DFT results

a-InGaZnO4 model prepared by cooling at 270 K/ps, Ga atom (neighbours O at 1.82, 1.85, 1.86 and 1.91 Å; nearest metal In at 3.04 Å; 2.4 Å from the defect) at interstitial H (charge 0; as H on metal; nearest metals Zn at 1.7 Å, Ga at 2.4 Å, Zn at 2.5 Å, Ga at 2.8 Å and In at 3.0 Å) | r2SCAN (remark: a learned potential made the glass; the structure isn't a minimum in HSE06; this method's Ga and In couplings were 30 to 70% too small in two measured radicals; the isotropic part lacks core polarization; this form is never the stable one in HSE06) | isotropic ⁶⁹Ga hyperfine coupling -46.3 MHz | principal ⁶⁹Ga hyperfine value (smallest in size) -44.4 MHz | principal ⁶⁹Ga hyperfine value (middle in size) -46.8 MHz | principal ⁶⁹Ga hyperfine value (largest in size) -47.6 MHz
non-crystalline Ga2O3, Ga atom (neighbours O at 1.85, 1.88, 1.89, 1.92 and 2.22 Å; nearest metal Ga at 2.80 Å; 4.99 Å from the defect) at an O vacancy (charge +1; the missing O was bonded to 3 Ga; nearest metals Ga at 1.6 Å, Ga at 2.8 Å, Ga at 2.9 Å, Ga at 3.2 Å and Ga at 3.3 Å) | HSE06 on r²SCAN geometries (remark: not checked against measurements; a learned potential made the glass; this method's Ga and In couplings were 30 to 70% too small in two measured radicals; the isotropic part lacks core polarization; this form is never the stable one in HSE06) | isotropic ⁶⁹Ga hyperfine coupling 69.1 MHz | principal ⁶⁹Ga hyperfine value (smallest in size) 66.8 MHz | principal ⁶⁹Ga hyperfine value (middle in size) 67.0 MHz | principal ⁶⁹Ga hyperfine value (largest in size) 73.5 MHz
amorphous oxide of Ga and Zn in the atomic ratio 5:1, Ga atom (neighbours O at 1.84, 1.86, 1.87 and 1.89 Å; nearest metal Ga at 3.00 Å; 4.53 Å from the defect) at an O vacancy holding one H (charge 0; as H on metal; the missing O was bonded to 3 Ga; nearest metals Ga at 1.7 Å, Ga at 2.2 Å, Ga at 2.4 Å, Ga at 3.1 Å and Zn at 3.5 Å) | r2SCAN (remark: not checked against measurements; a learned potential made the glass; this method's Ga and In couplings were 30 to 70% too small in two measured radicals; the isotropic part lacks core polarization; this form is never the stable one in HSE06) | isotropic ⁶⁹Ga hyperfine coupling 97.0 MHz | principal ⁶⁹Ga hyperfine value (smallest in size) 94.0 MHz | principal ⁶⁹Ga hyperfine value (middle in size) 94.0 MHz | principal ⁶⁹Ga hyperfine value (largest in size) 104 MHz
amorphous phase of In-Ga-Zn-O with 1:3:6 cation stoichiometry, Ga atom (neighbours O at 1.85, 1.86, 1.88 and 1.89 Å; nearest metal Ga at 2.95 Å; 5.09 Å from the defect) at an O vacancy holding one H (charge 0; as H on metal; the missing O was bonded to 1 Ga and 3 Zn; nearest metals Zn at 1.5 Å, Ga at 2.1 Å, Zn at 2.6 Å, Zn at 3.1 Å and Ga at 3.2 Å) | LAK on r²SCAN geometries (remark: not checked against measurements; a learned potential made the glass; the isotropic part lacks core polarization; this form is never the stable one in HSE06) | isotropic ⁶⁹Ga hyperfine coupling 19.5 MHz | principal ⁶⁹Ga hyperfine value (smallest in size) 18.3 MHz | principal ⁶⁹Ga hyperfine value (middle in size) 18.8 MHz | principal ⁶⁹Ga hyperfine value (largest in size) 21.4 MHz
amorphous oxide of In and Ga in the atomic ratio 1:5, Ga atom (neighbours O at 1.84, 1.88, 1.89, 2.00 and 2.24 Å; nearest metal Ga at 2.92 Å; 2.05 Å from the defect) at an O vacancy (charge +1; the missing O was bonded to 2 In and 2 Ga; nearest metals Ga at 2.1 Å, In at 2.2 Å, In at 2.2 Å, Ga at 2.6 Å and Ga at 3.1 Å) | HSE06 on r²SCAN geometries (remark: not checked against measurements; a learned potential made the glass; this method's Ga and In couplings were 30 to 70% too small in two measured radicals; the isotropic part lacks core polarization; this form is never the stable one in HSE06) | isotropic ⁶⁹Ga hyperfine coupling 95.0 MHz | principal ⁶⁹Ga hyperfine value (smallest in size) 87.0 MHz | principal ⁶⁹Ga hyperfine value (middle in size) 89.0 MHz | principal ⁶⁹Ga hyperfine value (largest in size) 109 MHz
amorphous phase of In-Ga-Zn-O with 1:3:2 cation stoichiometry, Ga atom (neighbours O at 1.83, 1.84, 1.90 and 1.91 Å; nearest metal Zn at 2.97 Å; 2.79 Å from the defect) at interstitial H (charge 0; as H on metal; nearest metals Zn at 1.8 Å, Ga at 1.9 Å, Ga at 2.8 Å, Ga at 2.8 Å and Zn at 3.1 Å) | HSE06 on r²SCAN geometries (remark: a learned potential made the glass; this method's Ga and In couplings were 30 to 70% too small in two measured radicals; the isotropic part lacks core polarization; this form is never the stable one in HSE06) | isotropic ⁶⁹Ga hyperfine coupling -41.2 MHz | principal ⁶⁹Ga hyperfine value (smallest in size) -40.0 MHz | principal ⁶⁹Ga hyperfine value (middle in size) -40.9 MHz | principal ⁶⁹Ga hyperfine value (largest in size) -42.7 MHz
amorphous oxide of Ga and Zn in the atomic ratio 1:1, Ga atom (neighbours O at 1.83, 1.85, 1.89 and 1.92 Å; nearest metal Zn at 2.93 Å; 4.14 Å from the defect) at an O vacancy (charge +1; the missing O was bonded to 1 Ga and 2 Zn; nearest metals Zn at 1.7 Å, Ga at 1.9 Å, Zn at 2.1 Å, Ga at 3.1 Å and Ga at 3.4 Å) | LAK on r²SCAN geometries (remark: not checked against measurements; a learned potential made the glass; the isotropic part lacks core polarization; this form is never the stable one in HSE06) | isotropic ⁶⁹Ga hyperfine coupling 47.1 MHz | principal ⁶⁹Ga hyperfine value (smallest in size) 44.5 MHz | principal ⁶⁹Ga hyperfine value (middle in size) 44.8 MHz | principal ⁶⁹Ga hyperfine value (largest in size) 52.0 MHz
amorphous oxide of Ga and Zn in the atomic ratio 2:1, Ga atom (neighbours O at 1.80, 1.81, 1.83 and 1.89 Å; nearest metal Zn at 3.00 Å; 4.66 Å from the defect) at an O vacancy holding one H (charge 0; as H on metal; the missing O was bonded to 3 Ga; nearest metals Ga at 1.6 Å, Ga at 2.1 Å, Ga at 2.1 Å, Zn at 3.4 Å and Ga at 3.5 Å) | r2SCAN (remark: not checked against measurements; a learned potential made the glass; this method's Ga and In couplings were 30 to 70% too small in two measured radicals; the isotropic part lacks core polarization; this form is never the stable one in HSE06) | isotropic ⁶⁹Ga hyperfine coupling 57.9 MHz | principal ⁶⁹Ga hyperfine value (smallest in size) 54.0 MHz | principal ⁶⁹Ga hyperfine value (middle in size) 54.6 MHz | principal ⁶⁹Ga hyperfine value (largest in size) 65.1 MHz